DFT results

Q: What does PBEsol on r2SCAN+rVV10 geometries give for a free-standing rutile (P42/mnm) GeO2(101) slab with 6 cation layers (2×1, N-substituted faces, 1 × (2 N in place of 3 O) on each side per 46 Å² cell) (remark: not checked against measurements)?
A: The surface formation energy (mean of both faces, relative to the crystal and free NH3 and H2O at 0 K) is 2.16 J/m^2, the relative energy with respect to bulk rutile (P42/mnm) and isolated NH3 and H2O molecules at 0 K is 520.2 meV per cation, the ΔE per 3 O → 2 N substitution (vs. bare film, NH3 in, H2O out, negative if favorable) is 1.595 eV and the magnitude of the vacuum potential step across the slab is 0.00 eV.

Task: estimate the r2SCAN on r2SCAN+rVV10 geometries result for an isolated slab with 5 metal-atom layers built from bulk antipolar Pbca HfO2 in the (211) orientation ((a, b, c) = (10.0, 5.2, 5.0) Å for indexing, 2:1 F-for-O exchange on both faces, 4 O replaced per face per 89 Å² cell) (remark: not checked against measurements).
Answer: surface formation energy (mean of both faces, relative to the crystal and free HF and H2O at 0 K) -0.19 J/m^2, E_rel w.r.t. bulk monoclinic P21/c, HF(g) and H2O(g) at 0 K -8.9 meV per cation, parent-crystal ΔE vs. bulk monoclinic (P21/c) 44.1 meV per cation, energy of the exchange reaction between the bare film and HF, evolving H2O, per O replaced by 2 F (negative if exothermic) -2.187 eV and magnitude of the vacuum potential step across the slab 0.00 eV

Task: estimate the LDA on r2SCAN+rVV10 geometries result for an unsupported 10-cation-layer (111) slab cleaved from ferroelectric o-Hf0.5Zr0.5O2 (Pca21) (polarization along c, alternating Hf and Zr planes, 1 F⁻ adsorbed on the positive surface and as many O replaced by F on the negative surface per 45 Å² cell) (remark: not checked against measurements).
Answer: surface formation energy (mean of both faces, relative to the crystal and free HF and H2O at 0 K) 1.00 J/m^2, E_rel w.r.t. bulk monoclinic P21/c, HF(g) and H2O(g) at 0 K 184.9 meV per cation, parent-crystal ΔE vs. bulk monoclinic (P21/c) 43.3 meV per cation, surface charge-pair formation energy E_f with respect to the clean film (per pair, HF in, H2O out, favorable if negative) -4.218 eV and E_vac(P+ face) − E_vac(P− face) 0.70 eV

Q: What does PBEsol on r2SCAN+rVV10 geometries give for an isolated slab with 6 metal-atom layers built from bulk antipolar Pbca ZrO2 in the (010) orientation (indexing cell 10.1 × 5.3 × 5.1 Å, biaxial strain: +1.5%, adsorbates: none) (remark: not checked against measurements; it may have no barrier to the lower form; only metastable)?
A: The surface formation energy (mean of both faces, relative to the equally strained crystal) is 1.44 J/m^2, the formation energy from unstrained monoclinic (P21/c) bulk is 460.6 meV per cation and the magnitude of the vacuum potential step across the slab is 0.00 eV.